Crystal, Symmetry, Case, Functional, Remark, Result
Al2InSe2S2, Cm, -, r2SCAN, -, theoretical bandgap energy 0.00 eV
LaAu2ZnGe, I-4m2, -, PET-OMat-S (machine-learned potential), -, atomic volume 21.5 Å3/atom
monoclinic CaBiS2Br, C2/m, +3% biaxial strain in the (010) plane, r2SCAN, -, low-frequency dielectric constant 17.6
monoclinic Sn3GeSe4, Cm, at 1.5 GPa, PBEsol, -, atomic volume 28.3 Å3/atom
rhombohedral GeBi2STe3, R3m, -, mBEEF, doubtful: it includes the strain energy of another functional's geometry, E_f -0.16 eV per atom
antiperovskite tetracobalt nitride, -, +3% biaxial strain in the (111) plane, SevenNet-0 (machine-learned potential), without LO-TO splitting, highest-frequency Γ mode without LO–TO splitting 368 cm^-1
tetragonal intermetallic YZnSn2, P4/nmm, -, PBEsol+U+SOC, -, theoretical bandgap energy 0.00 eV
tetragonal titanium rhodium silicide Ti2RhSi2, P4/mbm, -, r2SCAN+D3(BJ)-ATM, -, atomic volume 14.4 Å3/atom
Te2Se, R3m, at 1 GPa, rev-vdW-DF2, without LO-TO splitting, highest-frequency Γ mode without LO–TO splitting 197 cm^-1
monoclinic hafnium tin platinum selenide Hf2SnPtSe8, P2/m, -2.4% uniaxial strain along [100], r2SCAN+rVV10, -, "DOS near EF (about ±0.4 eV) 0.196 states/eV per atom; strain-induced change in total energy 3.350 meV/atom; σ (uniaxial, tension positive) -1.900 GPa"
monoclinic yttrium gallium silicide Y4GaSi3, Cm, -, PBEsol, -, atomic volume 21.6 Å3/atom
orthorhombic intermetallic LaNi3Zn2, Cmmm, -, MACE-MPA-0 (machine-learned potential), -, atomic volume 15.6 Å3/atom
orthorhombic intermetallic Ta3Ru, Immm, -, r2SCAN+SOC, -, DOS near EF (about ±0.2 eV) 0.485 states/eV per atom; average Fermi velocity 5.098 10⁵ m/s
CsAuTe3, C2/c, -, PBEsol, -, VRH shear modulus G 8.10 GPa; Young's modulus (Voigt–Reuss–Hill average) 21.05 GPa; highest Γ-point phonon frequency of the simulation cell 183.1 cm^-1; Poisson's ratio (Voigt–Reuss–Hill average) 0.299; polycrystalline P-wave velocity 2.075 km/s; transverse sound velocity vt of the polycrystalline aggregate 1.110 km/s
Ga5P4As, Imm2, -, r2SCAN, -, atomic volume 20.7 Å3/atom
Mg3SnTe4, I-42m, -, LDA, -, atomic volume 35.6 Å3/atom
orthorhombic titanium molybdenum nitride Ti3MoN2, Imm2, -, HSE06, -, theoretical bandgap energy 0.00 eV
CrB-type yttrium monosilicide, -, -, HISS, -, lowest q = 0 optical phonon frequency ν_opt (minus sign if imaginary) 159.3 cm^-1
tetragonal nickel gallium selenide NiGa2Se4, P-42m, -, HSE06, doubtful, theoretical bandgap energy 1.22 eV
Ga2B4As3Sb3, P3m1, -, r2SCAN, -, lowest q = 0 optical phonon frequency ν_opt (minus sign if imaginary) 50.51 cm^-1; Tr(κL)/3 at 300 K 45.30 W/(m K); 300 K lattice thermal conductivity (LTC) transverse to the c axis 55.74 W/(m K); directionally averaged lattice thermal conductivity at 300 K without isotope scattering 48.30 W/(m K)
tetragonal intermetallic Ca3Pt2Au, P4/mmm, -, HSE06, -, DOS near EF (about ±0.2 eV) 0.263 states/eV per atom
tetragonal intermetallic VMn2, I4/mmm, -, r2SCAN, -, lowest q = 0 optical phonon frequency ν_opt (minus sign if imaginary) 192.6 cm^-1
tetragonal AlBP2, P-4m2, "+1% biaxial strain in the (001) plane, other dimensions held", HSE06, -, theoretical Eg^dir 1.598 eV
rhombohedral Cd3Zn2Se2Te3, R3m, "+1.5% biaxial strain in the (0001) plane, other dimensions held", HSE06, -, theoretical bandgap energy 1.18 eV
tetragonal intermetallic TiHfZr2, P4/mmm, on the lattice of ScHfZr2, mBEEF, -, DOS near EF (about ±0.2 eV) 1.664 states/eV per atom; average Fermi velocity 3.497 10⁵ m/s
orthorhombic intermetallic YZn3Cu2, Cmmm, -, r2SCAN, -, theoretical bandgap energy 0.00 eV
tetragonal intermetallic Nb2PtNi, I4/mmm, -, HSE06, -, atomic volume 15.0 Å3/atom
MgLaAg2Al, I-4m2, on the lattice of MgLaCu2Al, PBEsol, -, DOS near EF (about ±0.2 eV) 0.797 states/eV per atom
rhombohedral gold nickel telluride AuNiTe2, R-3m, -, HSE06, -, theoretical bandgap energy 0.00 eV
orthorhombic strontium nickel silicide Sr2NiSi3, Pmm2, -, SevenNet-l3i5 (machine-learned potential), -, bulk modulus K 61 GPa
tetragonal Al5PSb4, I-4, -, PET-OMat-S+D3(BJ) (machine-learned potential), -, bulk modulus K 60 GPa
KNa2TlBr2Cl2, P2/m, -, HSE03, doubtful, directionally averaged hole effective mass (harmonic mean) 1.229 mₑ